DFT results

| crystal | space group | case | functional | remark | result |
|---|---|---|---|---|---|
| MgSiS3 | R-3 | - | PET-OMat-S+D3(BJ) (machine-learned potential) | - | min. optical phonon freq. at Γ (imag. as negative) 153.2 cm^-1 |
| VCrC | P3m1 | - | DFT-PBEsol | without LO-TO splitting | top zone-centre optical mode 724 cm^-1 |
| Hf2C | P-31m | - | DFT (r2SCAN) | - | volume per atom 16.2 Å³ per atom |
| A15 Nb3Pt | - | - | DFT (r2SCAN) | - | bulk elastic modulus 217 GPa |
| Cs3Br2I | P-3m1 | - | DFT (r2SCAN) | - | theoretical electronic band gap 4.40 eV |
| BaSnF6 | Fm-3m | - | DFT (r2SCAN) | - | volume per atom 23.7 Å³ per atom |
| BeZnSe2 | Pmc21 | - | DFT (r2SCAN) | - | E_f -0.87 eV/atom |
| ZnTe | P6422 | uniaxially strained by +0.75% along [0001] | DFT (LDA) | - | strain energy Es 0.319 meV/atom; uniaxial normal stress (compression negative) 0.556 GPa |